{"formula": "Ru(cyclo[C(CH(CH3)2)CHCHC(CH2)CHCH]) adsorbed on Ru(0001)", "xc": "rev-vdW-DF2", "net QTAIM charge on the adsorbate [e]": -0.47, "work-function difference between the surface with and without the adsorbate, one adsorbate per 1.59 nm² [eV]": -1.05, "largest harmonic frequency of the adsorbed species [cm-1]": 3039}
{"formula": "GaEt3 adsorbed on Si(100)-(2×1), with one Cl on each dimer atom", "case": "coverage 0.85 × 10¹⁴ cm⁻², molecular state", "xc": "r²SCAN+rVV10", "remark": "at best metastable, as a reacted form is lower in r2SCAN+rVV10", "net atoms-in-molecules (Bader) charge on the adsorbate [e]": 0.00, "adsorption-induced vacuum level shift [eV]": 0.09}
{"formula": "F atom adsorbed on the clean Au(111) surface", "case": "areal density of adsorbates: 0.86 nm⁻²", "xc": "r²SCAN+rVV10", "remark": "the real surface's reconstruction is left out", "net atoms-in-molecules (Bader) charge on the adsorbate [e]": -0.66, "adsorption-induced work function change [eV]": 0.23, "adsorbate magnetic moment, Hirshfeld spin analysis, magnitude [μB]": 0.00}
{"formula": "WCl5/α-Al2O3(0001) (clean surface)", "case": "coverage 0.73 × 10¹⁴ cm⁻², molecular state", "xc": "r²SCAN+rVV10", "remark": "at best metastable, as a reacted form is lower in r2SCAN+rVV10; a bond of the surface opens", "net atoms-in-molecules (Bader) charge on the adsorbate [e]": -0.59, "adsorption-induced vacuum level shift [eV]": 0.46, "adsorbate magnetic moment, Hirshfeld spin analysis, magnitude [μB]": 1.03}
{"formula": "adsorption structure of RuO4 on bare, non-hydroxylated β-Mo2N(001)", "case": "coverage 0.69 × 10¹⁴ cm⁻², molecular state", "xc": "r²SCAN+rVV10", "remark": "partly dissociated, with a bond stretched by over 18%; the surface is metastable, as it has a lower form", "net atoms-in-molecules (Bader) charge on the adsorbate [e]": -2.65, "adsorption-induced work function change [eV]": 0.73}
{"formula": "SiOC(CH3)(CHC(CH3)(O)) adsorbed on Ni/Si-terminated NiSi(010) (axes b < a < c)", "xc": "rev-vdW-DF2", "remark": "some starts fell apart, so it may be short-lived", "net QTAIM charge on the adsorbate [e]": -1.13, "work-function difference between the surface with and without the adsorbate, one adsorbate per 1.16 nm² [eV]": -0.39, "largest harmonic frequency of the adsorbed species [cm-1]": 3057}
{"formula": "N2H4 adsorbed on the clean Mo(110) surface", "case": "coverage 0.89 × 10¹⁴ cm⁻², molecular state", "xc": "r²SCAN+rVV10", "net atoms-in-molecules (Bader) charge on the adsorbate [e]": 0.05, "adsorption-induced work function change [eV]": -1.13}
{"formula": "SiHCl3 on α-cristobalite SiO2(101) with 4.9 Si-CH3/nm²", "case": "coverage 0.61 × 10¹⁴ cm⁻², molecular state", "xc": "r²SCAN+rVV10", "net atoms-in-molecules (Bader) charge on the adsorbate [e]": 0.00, "adsorption-induced vacuum level shift [eV]": 0.20}